Computed values

We ran GGA-PBEsol on ScRuNiGa (F4̄3m) and found that its ΔH_f is -0.54 eV per atom.

We ran PET-OMAD-S (machine-learned potential) on Au2AgCu (Cmmm) and found that its ΔH_f is -0.02 eV per atom.

We ran PBEsol+D3(BJ) on MgZn₇O₈ (P3m1) (remark: doubtful: it includes the strain energy of another functional's geometry) and found that its ΔH_f is -1.61 eV per atom.

When HfAlSi (P6̄2m) is calculated with SG4, the ΔH_f is -0.55 eV per atom.